Compound; Symmetry; System; Method; Remark; Result
Y3Al5O12; Ia-3d; W migration by the interstitial mechanism, garnet, charge +2, unpaired electrons: 2; DFT-r2SCAN; -; migration barrier in all three dimensions 1.15 eV
rhombohedral Al2(CN2)3; #167; aluminum vacancy (V_{Al}) diffusion, ion charge: 3, path: the easiest; r2SCAN on a learned potential's paths; -; migration energy ΔEm 1.69 eV
Y2O3; -; Zn migration by the vacancy mechanism, bixbyite, on Y's site, paired with a vacancy of Y, charge -4; RPA+ on HSE06's orbitals; "The guest and the vacancy have formal charges of one sign, so they may repel, and be kept together only by the definition; this method missed its lab check"; migration energy for three-dimensional diffusion 2.45 eV
zinc-blende gallium phosphide; -; interstitial tin (Sn_{i}) diffusion, charge state +2; DFT-HSE06; -; migration barrier in all three dimensions 1.35 eV
fluorite-type calcium fluoride; -; diffusion of fluorine-site oxygen via fluorine vacancies, charge state 0; DFT-HSE06; this method missed its lab check; migration energy for three-dimensional diffusion 1.03 eV
monoclinic zirconia; -; zirconium vacancy (V_{Zr}) diffusion, charge state -4; RPA+ on HSE06's orbitals; not checked against measurements; energy barrier of the shortest elementary jump (3.35 Å) 2.13 eV
SiC; F-43m; As migration by the interstitial mechanism, 3C, charge +1, unpaired electrons: 2; DFT-r2SCAN; "If the spin changes on the way, to 0 unpaired electrons, the barrier in r2SCAN could be as low as 3.18 eV; If the spin changes on the way, to 0 unpaired electrons, the barrier in HSE06 could be as low as 3.10 eV"; migration barrier in all three dimensions 3.36 eV
zinc-blende ZnS; -; interstitial cobalt (Co_{i}) diffusion, charge state +2, unpaired electrons: 3; DFT-HSE06; -; migration barrier in all three dimensions 0.73 eV
bixbyite scandium oxide; -; interstitial manganese (Mn_{i}) diffusion, charge state +2, unpaired electrons: 5; DFT-r2SCAN; -; migration barrier in all three dimensions 1.03 eV
TiO2; -; Zr migration by the vacancy mechanism, anatase, on Ti's site, paired with a vacancy of Ti, charge -4; DFT-r2SCAN; "The r2SCAN search in 96 sites also met a path whose top is at only about 2.0 eV; this method missed its lab check"; migration energy for three-dimensional diffusion 2.53 eV
θ-alumina; -; interstitial zinc (Zn_{i}) diffusion, charge state 0; RPA+ on r2SCAN's orbitals; this method missed its lab check; barrier height for migration in the [0 1 0] direction 0.56 eV
bulk 2H-tungsten disulfide; -; interstitial nitrogen (N_{i}) diffusion, charge state -1; CCSD(T) embedded in RPA+; "The program warned of gap_may_close; The region's orbitals weren't clearly set apart from the rest in both structures, so the two regions may not be alike; The program warned of embedding_orbital_count_uncertain and gap_may_close; this method missed its lab check"; (0 0 1) in-plane migration barrier 2.90 eV
corundum-type indium sulfide; -; indium vacancy (V_{In}) diffusion, ion charge: 3, path: the easiest; HSE06 on a learned potential's paths; -; migration energy ΔEm 1.07 eV
zinc-blende aluminum arsenide; -; interstitial iron (Fe_{i}) diffusion, charge state +1, unpaired electrons: 3; DFT-r2SCAN; -; migration energy for three-dimensional diffusion 0.59 eV
half-Heusler HfPdSn; #216; interstitial hafnium (Hf_{i}) diffusion, path: the easiest; HSE06 on a learned potential's paths; -; migration energy ΔEm 2.43 eV
tetragonal strontium titanate; -; diffusion of oxygen-site sulfur via oxygen vacancies, charge state +2; CCSD(T) embedded in RPA+; this method missed its lab check; migration energy for three-dimensional diffusion 1.07 eV
wurtzite zinc oxide; -; interstitial beryllium (Be_{i}) diffusion, charge state +2; CCSD(T) embedded in RPA+; this method missed its lab check; (0 0 1) in-plane migration barrier 0.73 eV
HfSiO4; -; B migration by the interstitial mechanism, zircon-type, charge +3; CCSD(T) embedded in RPA+; this method missed its lab check; barrier height for migration in the [0 0 1] direction 0.59 eV
NiSi; Pnma; B migration by the vacancy mechanism, orthorhombic, on Si's site, paired with a vacancy of Si; DFT-r2SCAN; -; "ΔEm ([0 1 0] direction) 0.90 eV; highest TS energy among impurity hops 0.41 eV; upper-bound migration barrier for 3D percolation 1.45 eV"
bixbyite indium oxide; -; interstitial tungsten (W_{i}) diffusion, charge state +6; DFT-r2SCAN; "r2SCAN's barrier changed by -1.14 eV from the smaller supercell to the larger, so it may not be converged in the cell's size; In r2SCAN a form with the displaced host atom further from the guest, or the host further rearranged, lies up to 1.2 eV below the lowest compact form"; migration barrier in all three dimensions 1.99 eV
G-phase MnAl12; -; interstitial aluminum (Al_{i}) diffusion, path: the easiest; r2SCAN on a learned potential's paths; -; migration energy ΔEm 0.77 eV
zircon-type ZrSiO4; -; interstitial chlorine (Cl_{i}) diffusion, charge state -1; DFT-HSE06; In r2SCAN a form with the displaced host atom further from the guest, or the host further rearranged, lies up to 0.5 eV below the lowest compact form; ΔEm ([0 0 1] direction) 0.08 eV
BN; -; Cr migration by the interstitial mechanism, zinc-blende, charge 0; CCSD(T) embedded in RPA+; "At the highest saddle the closed shell isn't the lowest electronic state; In earlier runs, with structures that HSE06 relaxed itself, its barrier was 4.14 eV, so r2SCAN's may not suit this or the later methods; It changes RPA+ by unusually much, and no larger region or basis confirmed that; this method missed its lab check"; migration energy for three-dimensional diffusion 4.56 eV
cubic perovskite RbHgF3; Pm-3m; Rb migration by the vacancy mechanism, charge: 1, path: the easiest; HSE06 on a learned potential's paths; -; migration energy ΔEm 0.95 eV
rhombohedral lanthanum aluminate; -; interstitial cobalt (Co_{i}) diffusion, charge state 0, unpaired electrons: 1; DFT-HSE06; -; migration barrier in all three dimensions 1.35 eV
rock-salt magnesium oxide; -; interstitial cobalt (Co_{i}) diffusion, charge state +1, unpaired electrons: 2; RPA+ on r2SCAN's orbitals; this method missed its lab check; migration energy for three-dimensional diffusion 0.31 eV
zinc-blende gallium arsenide; -; interstitial zinc (Zn_{i}) diffusion, charge state 0; DFT-HSE06; -; migration barrier in all three dimensions 1.34 eV
rhombohedral CdZn4Se5; #160; zinc vacancy (V_{Zn}) diffusion, ion charge: 2, path: the easiest; HSE06 on a learned potential's paths; -; migration energy ΔEm 1.28 eV
wurtzite gallium nitride; -; interstitial boron (B_{i}) diffusion, charge state +3; CCSD(T) embedded in RPA+; this method missed its lab check; (0 0 1) in-plane migration barrier 1.31 eV
α-quartz germanium dioxide; -; interstitial palladium (Pd_{i}) diffusion, charge state +2; DFT-r2SCAN; this method missed its lab check; barrier height for migration in the [0 0 1] direction 0.90 eV
ordered zinc-blende SiGe; -; interstitial aluminum (Al_{i}) diffusion, charge state +1; DFT-HSE06; "At the highest saddle the closed shell isn't the lowest electronic state; If the spin changes on the way, to 2 unpaired electrons, the barrier in r2SCAN could be as low as 1.22 eV"; migration barrier in all three dimensions 1.39 eV
zinc-blende indium phosphide; -; diffusion of indium-site silicon via indium vacancies, charge state -2; RPA+ on r2SCAN's orbitals; this method missed its lab check; migration energy for three-dimensional diffusion 2.96 eV